{"compound": "clean Si(111)-2x2, adatom model", "system": "reaction Al(CH3)3(g) → Al(CH3)2* + CH3* (dissociative adsorption; Al(CH3)2 goes to the Si rest atom and CH3 to the Si adatom) at an adatom and the nearest rest atom (bare Si and bare Si), A = 1.54 nm² per surface cell", "method": "r2SCAN+rVV10", "d(Al-Si) of the new bond, product [angstrom]": 2.46, "d(C-Si) of the new bond, product [angstrom]": 1.88}